Calculated properties

formula & system & theory & remark & quadrupole coupling C_Q of ⁷¹Ga [MHz] \\
\hline
low-density amorphous InGaZnO$_{4}$ (5.24 g/cm³) & Ga atom (bonded to 4 O; 3.73 Å from the defect) at an O vacancy (charge 0; the missing O was bonded to 2 In and 2 Zn; nearest metals In at 2.1 Å, In at 2.1 Å, Zn at 2.5 Å, Zn at 2.6 Å and Ga at 3.7 Å) & HSE06 on r²SCAN geometries & such values missed their lab check; a learned potential made the glass; includes a lasting rearrangement of the glass & 6.7 \\